We ran DFT (r2SCAN) on amorphous Al41Hf35Ba24 oxide (remark: a learned potential made the glass) and found that its static relative permittivity εr is 11.951.

We ran r2SCAN+rVV10 on amorphous Al0.38Zr0.24Ta0.21Nb0.17O2 (remark: a learned potential made the glass) and found that its isochoric specific heat capacity from harmonic phonons at 100 K is 0.163 J/g·K, its isochoric specific heat capacity from harmonic phonons at 150 K is 0.261 J/g·K, its isochoric specific heat capacity from harmonic phonons at 200 K is 0.341 J/g·K, its isochoric specific heat capacity from harmonic phonons at 250 K is 0.403 J/g·K, its isochoric specific heat capacity from harmonic phonons at 300 K is 0.450 J/g·K and its isochoric specific heat capacity from harmonic phonons at 400 K is 0.513 J/g·K.

We ran DFT (r2SCAN) on amorphous SiAlBOxNy (Si:Al:B = 82:11:7, O:N = 90:10) (remark: a learned potential made the glass) and found that its static relative permittivity εr is 4.553.

When amorphous Hf0.89Si0.11O2 is calculated with r2SCAN with HSE06's shift (remark: a learned potential made the glass), the calculated Tauc gap energy ET is 5.509 eV and the refractive index (633 nm) is 2.034.

When amorphous Hf0.5Zr0.29Y0.21O1.895 is calculated with r2SCAN+rVV10 (remark: a learned potential made the glass), the ε∞ is 4.33 and the total static dielectric constant is 20.1.

We ran r2SCAN with HSE06's shift on amorphous Ge15Sb11Se28Te46 (remark: a learned potential made the glass) and found that its refractive index (1550 nm) is 3.729.

We ran r2SCAN+rVV10 on amorphous Ge42Se17Si14Te27 (remark: a learned potential made the glass; this method failed its lab check; its conductivities tend to be low) and found that its Allen–Feldman thermal conductivity κAF at 300 K is 0.168 W/(m·K) and its α(300 K) is 0.125 mm²/s.

We ran hybrid DFT (HSE06) on amorphous Si82Ta18 oxynitride with 22% N (remark: a learned potential made the glass) and found that its calculated band gap (tail states included) is 3.469 eV.